Compound & Symmetry & Case & Theory & Elastic strain energy [meV atom⁻¹] & Average in-plane stress (tensile positive) [GPa] \\
\hline
hexagonal Cd$_4$Ca$_4$As$_3$PCl$_4$ & P$\bar{6}$m2 & (0001) biaxial strain, ε = -0.5% & PET-OMAD-S (machine-learned potential) & 0.558 & -0.659 \\